Compound, Symmetry, Case, Theory, Result
monoclinic TaW2Ru, No. 6, -, MS-B86bl, D(E) averaged from about 0.2 eV below to about 0.2 eV above E_F 0.852 states/eV per atom; avg. Fermi velocity v_F 4.063 10⁵ m/s
hexagonal Hf4InGeN2, No. 187, lattice fixed to that of Hf4InSnN2, HSE06, D(E) averaged from about 0.2 eV below to about 0.2 eV above E_F 0.322 states/eV per atom
tetragonal TiPt2Ni, No. 119, -, N12, D(E) averaged from about 0.2 eV below to about 0.2 eV above E_F 0.710 states/eV per atom; avg. Fermi velocity v_F 2.599 10⁵ m/s
tetragonal HfTiNbN3, No. 107, at 3 gigapascals, PBEsol, D(E) averaged from about 0.2 eV below to about 0.2 eV above E_F 0.380 states/eV per atom